Simulation summary

We ran r2SCANh on CdWN2 [P63mc] and found that its density is 11.36 g/cm³ and its energy above competing phases is 166 meV/atom. We ran r2SCAN on KNdCdTe3 [Cmcm] and found that its density is 5.16 g/cm³ and its energy above competing phases is 24 meV/atom.